| crystal | symmetry | system | theory | remark | result | experimental value |
|---|---|---|---|---|---|---|
| BaZnAl3 | - | (100) film, about 13 Å thick | DFT-PBEsol | - | lattice parameter a 4.467 Å; b lattice parameter 11.21 Å; average nearest-neighbor distance 2.798 Å; height difference Δz between the highest and lowest atoms 11.55 Å | - |
| Au4Cu | I4/m | - | DFT-PBEsol | - | lattice parameter a 6.416 Å; unit-cell parameter c 3.890 Å; D_calc 17.66 g/cc; average nearest-neighbor distance 2.782 Å; minimum interatomic distance 2.782 Å | - |
| CoFeNiO₄ | Imma | - | DFT-r2SCAN | - | lattice parameter a 5.754 Å; b lattice parameter 5.763 Å; unit-cell parameter c 8.267 Å | - |
| ScHfN₂ | P4/mmm | vanadium atom occupying a Hf lattice site, on 1 of 8 sublattice sites | DFT-r2SCAN | - | lattice parameter a 3.179 Å; unit-cell parameter c 4.479 Å; average distance from the impurity site to the 6 nearest atoms 2.258 Å; relative change in volume per atom -0.911 % | - |
| La₂RhNi₃Si₄ | P4̄m2 | - | DFT-r2SCAN | - | lattice parameter a 4.076 Å; unit-cell parameter c 9.863 Å | - |
| AgGaSnS₄ | I4̄ | Bi atom occupying a Sn lattice site (Bi(Sn)), on 1 of 5 sublattice sites | DFT-r2SCAN | - | lattice parameter a 5.791 Å; unit-cell parameter c 10.28 Å; average distance from the impurity site to the 4 nearest atoms 2.613 Å; relative change in volume per atom 1.462 % | - |
| CdZn₆O₇ | Imm2 | Al atom occupying a Zn lattice site (Al(Zn)) (site 3 of 3), on 1 of 12 sublattice sites | DFT-r2SCAN | - | lattice parameter a 3.240 Å; b lattice parameter 22.91 Å; unit-cell parameter c 4.634 Å; average distance from the impurity site to the 4 nearest atoms 1.789 Å; relative change in volume per atom -0.411 % | - |
| W₆PtNi | P4/mmm | - | DFT-r2SCAN | - | lattice parameter a 3.934 Å; unit-cell parameter c 7.796 Å | - |
| IrCo | R3m | Ru atom occupying a Co lattice site (Ru(Co)) (site 4 of 4), 25% Ru doping | DFT-r2SCAN | not the ground state | lattice parameter a 2.666 Å; unit-cell parameter c 50.93 Å; average distance from the impurity site to the 12 nearest atoms 2.676 Å; relative change in volume per atom 1.683 % | - |
| Nb2AsP | Cm | Hf substituting for Nb (site 3 of 6), 16.7% Hf | DFT-r2SCAN | - | lattice parameter a 12.21 Å; b lattice parameter 3.402 Å; unit-cell parameter c 10.28 Å; average distance from the impurity site to the 6 nearest atoms 2.646 Å; relative change in volume per atom 2.004 % | - |
| orthorhombic calcium titanate | - | Ag atom occupying a Ti lattice site (Ag(Ti)), on 1 of 8 sublattice sites | DFT-r2SCAN | - | lattice parameter a 5.491 Å; b lattice parameter 7.625 Å; unit-cell parameter c 5.386 Å; average distance from the impurity site to the 6 nearest atoms 2.051 Å; relative change in volume per atom 1.209 % | - |
| Ir₃Co | Pmmm | - | DFT-PBEsol | - | lattice parameter a 2.677 Å; b lattice parameter 3.720 Å; unit-cell parameter c 5.303 Å | - |
| Sc4Zn3Si | R-3m | - | DFT-r2SCAN | - | lattice parameter a 4.677 Å; unit-cell parameter c 22.97 Å | - |
| Y₅Ag | P4/mmm | - | DFT-r2SCAN | - | lattice parameter a 3.573 Å; unit-cell parameter c 14.26 Å; D_calc 5.039 g/cc; average nearest-neighbor distance 3.353 Å; minimum interatomic distance 3.133 Å | - |
| MnAl6 | Cmcm | Si substituting for Al (site 2 of 3), 2.78% Si | DFT-r2SCAN | - | lattice parameter a 7.468 Å; b lattice parameter 6.385 Å; unit-cell parameter c 8.728 Å; average distance from the impurity site to the 11 nearest atoms 2.718 Å; relative change in volume per atom -0.586 % | - |
| TiRuIrSn | I4̄m2 | - | DFT-r2SCAN | - | lattice parameter a 4.230 Å; unit-cell parameter c 6.962 Å | - |
| Cr5Ge3C | P63/mcm | B substituting for C, 16.7% B | DFT-PBEsol | - | lattice parameter a 7.013 Å; unit-cell parameter c 4.896 Å; average distance from the impurity site to the 6 nearest atoms 2.050 Å; relative change in volume per atom 0.067 % | - |
| tungsten diphosphide | Cmc2₁ | Na atom occupying a W lattice site (Na(W)), on 1 of 12 sublattice sites | DFT-r2SCAN | - | lattice parameter a 3.193 Å; b lattice parameter 11.27 Å; unit-cell parameter c 5.011 Å; average distance from the impurity site to the 7 nearest atoms 2.615 Å; relative change in volume per atom 1.571 % | - |
| Zn2VO4 | Imma | Au substituting for Zn (4-fold site), 1 in 8 | DFT-r2SCAN | - | lattice parameter a 6.113 Å; b lattice parameter 5.897 Å; unit-cell parameter c 8.473 Å; average distance from the impurity site to the 4 nearest atoms 2.299 Å; relative change in volume per atom 3.325 % | - |
| Ag₂CuPTe₄ | I4̄ | Au atom occupying an Ag lattice site (Au(Ag)) (site 2 of 2), on 1 of 8 sublattice sites | DFT-r2SCAN | - | lattice parameter a 6.286 Å; unit-cell parameter c 11.60 Å; average distance from the impurity site to the 4 nearest atoms 2.775 Å; relative change in volume per atom -0.296 % | - |
| TiRuAgAl | I4̄m2 | - | DFT-r2SCAN | - | lattice parameter a 3.748 Å; unit-cell parameter c 8.589 Å | - |
| RuCu3Al6 | P3m1 | Si substituting for Al (site 3 of 6), 1 in 24 | DFT-r2SCAN | - | lattice parameter a 4.119 Å; unit-cell parameter c 10.04 Å; average distance from the impurity site to the 11 nearest atoms 2.685 Å; relative change in volume per atom -0.640 % | - |
| Hg₂Mo₂O₇ | P2/c | - | DFT-HSE06 | - | lattice parameter a 6.023 Å; b lattice parameter 4.011 Å; unit-cell parameter c 14.87 Å | - |
| Cd₂Zn₂S₃Se | Fmm2 | - | DFT-r2SCAN | - | lattice parameter a 7.980 Å; b lattice parameter 8.036 Å; unit-cell parameter c 11.53 Å | - |
| CaPb4S5 | I4/m | Al substituting for Pb, 1 in 12 | DFT-r2SCAN | - | lattice parameter a 9.318 Å; unit-cell parameter c 5.887 Å; average distance from the impurity site to the 6 nearest atoms 2.623 Å; relative change in volume per atom -1.901 % | - |
| Sb₂Se₂Te | R3̄m | O atom occupying a Se lattice site (O(Se)), on 1 of 14 sublattice sites | r2SCAN+D3(BJ) | - | lattice parameter a 4.099 Å; unit-cell parameter c 29.54 Å; average distance from the impurity site to the 3 nearest atoms 2.209 Å; relative change in volume per atom -0.443 % | - |
| tantalum disilicide | P3₂12 | Cu atom occupying a Si lattice site (Cu(Si)), on 1 of 18 sublattice sites | DFT-r2SCAN | - | lattice parameter a 4.776 Å; unit-cell parameter c 6.580 Å; average distance from the impurity site to the 14 nearest atoms 2.827 Å; relative change in volume per atom 0.216 % | - |
| MgZnSSe | Cm | - | DFT-r2SCAN | - | lattice parameter a 14.78 Å; b lattice parameter 4.007 Å; unit-cell parameter c 9.551 Å; β (conventional cell) 105.1 deg | - |
| kesterite CZTSe | - | Ga atom occupying a Cu lattice site (Ga(Cu)) (site 1 of 2), on 1 of 8 sublattice sites | DFT-r2SCAN | - | lattice parameter a 5.748 Å; unit-cell parameter c 11.46 Å; average distance from the impurity site to the 4 nearest atoms 2.457 Å; relative change in volume per atom 2.438 % | - |
| lead(II) oxide | P4/nmm | - | rVV10 | - | lattice parameter a 4.081 Å; unit-cell parameter c 4.992 Å | a = 3.972, c = 5.018 Å |
| Ca₃Pd₂Ag₇ | C2/m | - | DFT-r2SCAN | - | lattice parameter a 9.609 Å; b lattice parameter 5.548 Å; unit-cell parameter c 9.774 Å | - |
| Ba₂SrCr₂O₈ | R3m | - | DFT-r2SCAN | - | lattice parameter a 5.680 Å; unit-cell parameter c 20.96 Å | - |